Simulation summary

Crystal, Symmetry, System, Theory, Remark, Result, observed
α-silicon nitride, -, Fe interstitial, HSE, a lower state may be missing; less sure for a partly filled d or f shell; the host's gap may be too narrow; this method missed its lab check, transition level above valence band (+2/+1) 1.96 eV; transition level below conduction band (+2/+1) 4.17 eV; transition level above valence band (+1/-1) 4.94 eV; transition level below conduction band (+1/-1) 1.19 eV; transition level above valence band (-1/-3) 5.06 eV; transition level below conduction band (-1/-3) 1.08 eV, -
HfO2, Pca21, "Si on O's site, on the 4a site with 3 Hf + 1 O neighbours at a mean 2.21 Å", HSE, an unsure finite-size correction; the host's gap may be too narrow, transition level above valence band (+6/+2) 3.47 eV; transition level below conduction band (+6/+2) 2.61 eV, -
4H-silicon carbide, -, "pair made of O at the C position and a Si vacancy, at the h site of C and the k site of Si, spin moment 1 μB in charge state +1 and 2 μB in charge state 0", r²SCAN, may be a broken-symmetry spin state; this method missed its lab check, transition level above valence band (+1/0) 0.62 eV; transition level below conduction band (+1/0) 1.98 eV, -
HfZrO4, Pc, "F on O's site next to Si on Hf's site, an ordered alloy, in its lowest form at each charge", HSE, its two charges lie on unlike sites or axes; not checked against measurements, transition level above valence band (+1/-1) 5.04 eV; pressure coefficient of the transition level's height above the valence band (+1/-1) 8 meV/GPa; pressure coefficient of the transition level's depth below the conduction band (+1/-1) 3 meV/GPa, -
diamond cubic silicon, Fd-3m, "pair made of As on a lattice site and Se on a lattice site, N↑ − N↓ equivalent to 0 μB at q = +1 and 1 μB at q = 0", r²SCAN, depends on the cell's size; this method missed its lab check, transition level above valence band (+1/0) 0.65 eV; transition level below conduction band (+1/0) 0.12 eV, -
α-quartz silica, -, "Cd at the Si position, ground-state structure at each charge state q", HSE, not checked against measurements, transition level above valence band (-1/-2) 3.14 eV; pressure coefficient of the transition level's height above the valence band (-1/-2) -19 meV/GPa; pressure coefficient of the transition level's depth below the conduction band (-1/-2) 124 meV/GPa, -
corundum (alumina), -, "Mg at the Al position, ground-state structure at each charge state q", HSEsol, not checked against measurements, transition level above valence band (0/-1) 0.64 eV; pressure coefficient of the transition level's height above the valence band (0/-1) -4 meV/GPa; pressure coefficient of the transition level's depth below the conduction band (0/-1) 54 meV/GPa, "Al2O3 (sapphire, R-3c): defect level above the valence band = 0.7 eV (single crystal, for Mg, 220 to 300 K, acceptor, thermal energy to free trapped hole, compensated crystals after UV excitation, thermal recombination kinetics)"
MgO, Fm-3m, "B on Mg's site next to F on O's site, in its lowest form at each charge", DD-r²SCAN, not checked against measurements, transition level above valence band (+2/+1) 6.23 eV; pressure coefficient of the transition level's height above the valence band (+2/+1) -14 meV/GPa; pressure coefficient of the transition level's depth below the conduction band (+2/+1) 79 meV/GPa, -
3R-MoS2, R3m, Ga on Mo's site, r²SCAN+rVV10 with HSE06 band edges, a charge may not be stable; an unsure finite-size correction; this method missed its lab check, transition level above valence band (-2/-3) 1.33 eV; transition level below conduction band (-2/-3) 0.09 eV, -
V_W point defect in a suspended 2H-WSe2 monolayer, -, -, r²SCAN+rVV10 + spin-orbit coupling, such values missed their lab check, transition level above valence band (-1/-2) 1.63 eV; transition level below conduction band (-1/-2) -0.21 eV; transition level relative to the vacuum level (-1/-2) -3.46 eV, -
ZnInGaO4, R3m, interstitial Pt, HSE, "a lower state may be missing; spin-orbit coupling matters here, and is left out; less sure for a partly filled d or f shell; the host's gap may be too narrow; this method missed its lab check", transition level above valence band (+4/+2) 0.90 eV; transition level below conduction band (+4/+2) 2.14 eV, -
ZrO2, P42/nmc, S on O's site, G0W0@r²SCAN + r²SCAN relaxation energies, the host's gap may be too narrow; not converged with the cell's size; not checked against measurements, transition level above valence band (+2/0) 2.55 eV, -
B-tantalum pentoxide, -, Cd at the Ta position, HSE, a charge may not be stable; the host's gap is unsure, transition level above valence band (+3/+2) 0.87 eV; transition level below conduction band (+3/+2) 3.89 eV; transition level above valence band (+2/+1) 0.98 eV; transition level below conduction band (+2/+1) 3.78 eV, -
cubic boron nitride, -, Co at the B position, DD-RSH-CAM, less sure for a partly filled d or f shell; this method missed its lab check, transition level above valence band (+1/0) 0.55 eV; transition level below conduction band (+1/0) 5.99 eV; transition level above valence band (0/-1) 2.39 eV; transition level below conduction band (0/-1) 4.15 eV, -
zinc telluride (ZnTe), F-43m, Cu at the Zn position, HSE, "spin-orbit coupling matters here, and is left out; may be too deep; less sure for a partly filled d or f shell; this method missed its lab check", transition level above valence band (0/-1) 0.27 eV; transition level below conduction band (0/-1) 2.06 eV, "ZnTe (F-43m): defect level above the valence band = 0.15 eV (for Cu, acceptor, Zn site)"
w-aluminum nitride, -, "pair made of Y at the Al position and an Al vacancy, net magnetization 1 μB (q = -2), 0 μB (q = -3), metastable geometry for q = -3", r²SCAN, this method missed its lab check, transition level above valence band (-2/-3) 2.42 eV; transition level below conduction band (-2/-3) 2.48 eV, -
wurtzite zinc oxide, -, Na at the Zn position, DD-RSH-CAM, not converged with the cell's size; a lower state may be missing; the host's gap may be too wide; this method missed its lab check, transition level above valence band (+1/0) 0.32 eV; transition level below conduction band (+1/0) 3.62 eV; transition level above valence band (0/-1) 1.47 eV; transition level below conduction band (0/-1) 2.47 eV, "ZnO (P63mc): defect level above the valence band = 300 meV (for Na, shallow acceptor, approximate), defect level above the valence band = 600 meV (for Na, deep acceptor, Na on Zn site)"